We ran r2SCANh on the neutral Ba self-interstitial in Ba2MgB2S6 in C2/m (33-atom supercell) and found that its theoretical largest eigenvalue gap in the neighborhood of the Fermi level is 2.888 eV and its theoretical occupied-unoccupied gap is 2.888 eV.
We ran DFT-PBEsol on HfZrCoSi2 (010) in C2/m (7.7 Å slab) and found that its E_surf is 2.69 J/m².
When Si3Ge2Sn (010) in Cm (slab thickness 4.0 Å, H-passivated) is calculated with sX-LDA, the theoretical bandgap energy is 2.26 eV.
When ordered In0.5Ga0.5AlSe3 in Cm is calculated with r2SCAN+D3(BJ), the V/N is 24.4 Å³/atom.